Calculated properties

Zr4V2CN5 (space group P3m1); r2SCAN meta-GGA; volume 11.0 Å³/atom
trigonal Sr2SI2 (space group P-3m1, trigonal); vdW-DF2; bulk modulus 18 GPa
trigonal ordered In0.25Al0.75Sb (space group P3m1, trigonal); LDA (VWN); computed smallest direct gap 0.523 eV
trigonal LaY2LuO6 (space group P3m1, trigonal); MACE-MPA-0 (machine-learned potential) (remark: without LO-TO splitting); top optical phonon 555 cm-1
orthorhombic AtCl3 (space group Cmc2_1, orthorhombic), +5.4% shear deformation between [100] and [001]; r2SCAN+rVV10; computed smallest direct gap 1.565 eV
MnCo2Pb (space group Fm-3m); revTPSS (remark: doubtful: it includes the strain energy of another functional's geometry); energy of formation 0.18 eV/atom
orthorhombic AlGa2NAs2 (space group Imm2, orthorhombic); r2SCAN meta-GGA (remark: doubtful: the gap is so narrow that the bands may be crossed or inverted); computed band gap 0.03 eV
tetragonal WRu3Al2 (space group P4/mmm, tetragonal), biaxially strained by -1% in the (100) plane; DFT (PBEsol); lowest optical phonon at the zone centre (negative if imaginary) 110.5 cm⁻¹
TaV2Ru (space group F-43m); r2SCAN+rVV10; energy of formation -0.28 eV/atom
tetragonal BaEu4Cd (space group P4/mmm, tetragonal); DFT (PBEsol); density 6.339 g/cm³; mean distance to the nearest neighbour 3.553 Å; lattice constant a 3.899 Å; lattice constant c 14.78 Å; mean distance from the Cd site to its 12 nearest neighbours 3.503 Å
rhombohedral ordered Mg0.2Zn0.8Se0.6Te0.4 (space group R3m, rhombohedral); N12; hole mass (harmonic mean over directions) 0.322 m_e
tetragonal Ag3GeS4 (space group I-42m, tetragonal); MACE-MPA-0 (machine-learned potential); elastic constant C44 19.06 GPa; Poisson's ratio (Hill average) 0.381; longitudinal speed of sound in a polycrystal 3.696 km/s; transverse speed of sound in a polycrystal 1.621 km/s; elastic Debye temperature 191.6 K
tetragonal Zn3BN3 (space group P4/mmm, tetragonal); MACE-MPA-0 (machine-learned potential); elastic constant C11 260.1 GPa; elastic constant C12 58.00 GPa; elastic constant C13 91.18 GPa; elastic constant C33 224.2 GPa; elastic constant C44 26.24 GPa
rhombohedral Pb3HgTe4 (space group R3m, rhombohedral); DFT (PBEsol); energy of formation -0.12 eV/atom
orthorhombic ZnNiO2 (space group Pmmm, orthorhombic); DFT (PBEsol); density 7.030 g/cm³; mean distance to the nearest neighbour 2.096 Å; lattice constant a 2.960 Å; lattice constant b 2.967 Å; lattice constant c 4.197 Å; mean distance from the Zn site to its 6 nearest neighbours 2.097 Å
monoclinic Rb2LaBiS4 (space group P2/m, monoclinic); CAM-B3LYP; volume 30.2 Å³/atom
tetragonal ordered Hf0.5Zr0.5RuP (space group P-4m2, tetragonal); HSE06 hybrid DFT; computed band gap 0.00 eV
rhombohedral TiPdS2 (space group R-3m, rhombohedral); DFT (PBEsol); density of states within about 0.2 eV of the Fermi level 0.614 states/eV per atom; mean Fermi velocity 3.433 10⁵ m/s; shear modulus (Hill average) 33.34 GPa; Young's modulus (Hill average) 89.58 GPa; elastic constant C11 112.9 GPa; elastic constant C12 38.88 GPa
tetragonal LuSi2TaO8 (space group I-4m2, tetragonal); PET-OMAD-S (machine-learned potential); bulk modulus 217 GPa
cubic ordered CoGa0.5Al0.5 (space group Fm-3m, cubic); HISS; density of states within about 0.2 eV of the Fermi level 0.216 states/eV per atom; mean Fermi velocity 3.982 10⁵ m/s
trigonal BaCa2P2 (space group P-3m1, trigonal); r2SCAN meta-GGA; elastic constant C33 58.52 GPa; elastic constant C44 32.68 GPa; Poisson's ratio (Hill average) 0.258; longitudinal speed of sound in a polycrystal 5.003 km/s; transverse speed of sound in a polycrystal 2.858 km/s; elastic Debye temperature 301.1 K
orthorhombic ordered Ta1.5Nb0.5Ru (space group Amm2, orthorhombic); DFT (PBEsol); energy of formation -0.25 eV/atom
monoclinic ordered MgSiP0.5Sb0.5As (space group C2, monoclinic); r2SCAN meta-GGA (remark: doubtful); static permittivity 11.4
triclinic Cu2TeI2Br4 (space group P-1, triclinic); HSE06+D3(BJ); computed band gap 2.03 eV